First-principles data

BaO(100)/BaS(100) interface
functional: r2SCAN+rVV10 with HSE06 band edges
valence band discontinuity ΔEv (positive if higher in the film): -0.155 eV
conduction band discontinuity ΔEc (positive if higher in the film): 0.00615 eV

Fm-3m KCl(100) on P42/nmc HgI2(001)
functional: r2SCAN+rVV10 with HSE06 band edges
valence band discontinuity ΔEv (positive if higher in the film): -1.21 eV
conduction band discontinuity ΔEc (positive if higher in the film): 3.62 eV

Si₁₋ₓGeₓ (x = 0.875)/Si heterojunction (substrate: Si₀.₂₅Ge₀.₇₅(001))
functional: HSE06 with spin–orbit coupling
conduction band discontinuity ΔEc (positive if higher in the second layer): -0.754 eV
valence band discontinuity ΔEv (positive if higher in the first layer): 0.526 eV
theoretical band gap Eg of the first layer: 0.856 eV
theoretical band gap Eg of the second layer: 0.627 eV

hexagonal CdS(112̄0) covered by Co₂Si(100)
functional: r2SCAN+rVV10 with HSE06 band edges
remark: this method failed a lab check: a barrier's change between two metals on one substrate
n-SBH: 0.117 eV
p-SBH: 2.07 eV

ScAl₃(100)/orthorhombic CaSnO₃(010) interface
functional: r2SCAN+rVV10
minimum distance across the interface d_min: 1.81 Å
dipole-induced potential shift at the interface: 0.298 eV

FeNi3Si8 in Pm-3m
functional: DFT-r2SCAN
incompressibility: 183 GPa

KMgF₃(100)/cubic ZnS(110) interface
functional: r2SCAN+rVV10
work of separation per unit area: 0.313 J m-2
minimum distance across the interface d_min: 2.19 Å
dipole-induced potential shift at the interface: -0.836 eV

β-Al₀.₂₅In₀.₂₅Ga₁.₅O₃/β-AlGaO₃ heterojunction (substrate: β-Al₀.₅Ga₁.₅O₃(001))
functional: a dielectric-dependent hybrid with spin–orbit coupling
remark: this method failed a lab check: barrier for holes
valence band discontinuity ΔEv (positive if higher in the first layer): 0.120 eV

MoSi₂(001)/YOF(0001) interface
functional: r2SCAN+rVV10
minimum distance across the interface d_min: 1.92 Å
dipole-induced potential shift at the interface: 1.65 eV

P4/mmm BaNb4O6(001) on Fm-3m MgO(100)
functional: r2SCAN+rVV10 with HSE06 band edges
remark: this method failed a lab check: a barrier's change between two metals on one substrate
n-SBH: 3.30 eV
p-SBH: 3.39 eV

Pt(100)/Ba₂SnO₄(001) interface
functional: r2SCAN+rVV10
minimum distance across the interface d_min: 2.17 Å
dipole-induced potential shift at the interface: 3.71 eV

CaS(100)/AlSb(100) interface
functional: r2SCAN+rVV10
work of separation per unit area: 0.559 J m-2
minimum distance across the interface d_min: 2.37 Å
dipole-induced potential shift at the interface: -1.73 eV